Computed values

## (101)-oriented RuNiSi4 surface (space group P4/mmm), 12.7 Å thin film
r2SCAN meta-GGA results
mean distance to the closest neighbouring atom: 2.305 Å
film thickness measured between the outermost atomic centers: 10.78 Å

## SiAs, sheet
GGA-PBEsol results
mean distance to the closest neighbouring atom: 2.358 Å
out-of-plane distance between the outermost atoms: 4.848 Å
average distance d_avg from As to the 3 nearest atoms: 2.390 Å

## (100)-oriented orthorhombic dinickel silicide surface, 9.8 Å thin film
GGA-PBEsol results
mean distance to the closest neighbouring atom: 2.289 Å
film thickness measured between the outermost atomic centers: 9.005 Å
shortest interatomic contact: 2.251 Å

## (10-10)-oriented Zr2AlN surface (space group P6_3/mmc), 11.2 Å thin film
GGA-PBEsol results
mean distance to the closest neighbouring atom: 2.375 Å
film thickness measured between the outermost atomic centers: 9.704 Å
shortest interatomic contact: 2.178 Å

## hcp Ru (space group P63/mmc), (0001) surface, 6.4 Å film
GGA-PBE results
mean distance to the closest neighbouring atom: 2.600 Å
film thickness measured between the outermost atomic centers: 4.142 Å
shortest interatomic contact: 2.600 Å

## PdNiSi2 (space group Pmmn), (010) surface, 6.6 Å film
r2SCAN meta-GGA results
mean distance to the closest neighbouring atom: 2.342 Å
film thickness measured between the outermost atomic centers: 4.878 Å
shortest interatomic contact: 2.277 Å

## (100)-oriented GaAlAs2 surface (space group Pmn2_1), 12.2 Å thin film
r2SCAN meta-GGA results
mean distance to the closest neighbouring atom: 2.437 Å
film thickness measured between the outermost atomic centers: 10.49 Å
shortest interatomic contact: 2.420 Å

## (100)-oriented CuVOTe surface (space group P4/nmm), 5.4 Å thin film
GGA-PBEsol results
mean distance to the closest neighbouring atom: 2.221 Å
film thickness measured between the outermost atomic centers: 4.955 Å
shortest interatomic contact: 1.915 Å

## Ga2Te2ClI (space group P2/m), atomically thin sheet, 1 ML
PBE+D3(BJ) results
mean distance to the closest neighbouring atom: 2.477 Å
out-of-plane distance between the outermost atoms: 5.695 Å
unit-cell edge length a: 4.144 Å
lattice parameter b: 5.840 Å

## (001)-oriented rock-salt zinc oxide surface (space group Fm-3m), 8.5 Å thin film
GGA-PBEsol results
mean distance to the closest neighbouring atom: 2.121 Å
film thickness measured between the outermost atomic centers: 6.442 Å
shortest interatomic contact: 2.107 Å

## (11-20)-oriented ScTlSe2 surface (space group R-3m), 3.9 Å thin film
GGA-PBEsol results
mean distance to the closest neighbouring atom: 2.698 Å
film thickness measured between the outermost atomic centers: 2.195 Å
shortest interatomic contact: 2.556 Å

## (010)-oriented PdSeS surface (space group Pca2_1), 17.1 Å thin film
GGA-PBEsol results
mean distance to the closest neighbouring atom: 2.277 Å
film thickness measured between the outermost atomic centers: 15.10 Å
shortest interatomic contact: 2.221 Å